Computed values

When the initial uptake of (2,4-dimethylpentadienyl)(ethylcyclopentadienyl)ruthenium after the inhibitor trimethoxy(propyl)silane (100 Pa; a layer with a one-molecule gap in each cell wherever it stays) on bare ruthenium(0001) versus amorphous SiO2, OH coverage 4.1 nm⁻² (precursor at 10 Pa) is calculated with transition-state theory on r²SCAN+rVV10 (no better than guessing on published processes) (remark: this method missed its lab check on sticking probabilities; first steps on ideal surfaces, not a film's selectivity; one patch of a glass that a learned potential made; the limits are for a further step that takes 1 s or no time; the slab has a lower form; this approach missed its lab check on selectivity; uptake on SiO2 is rough), the lower limit of log10 of the uptake rate on Ru(0001) over that on SiO2 (150 °C) is 0.0 and the upper limit of log10 of the uptake rate on Ru(0001) over that on SiO2 (150 °C) is 7.8.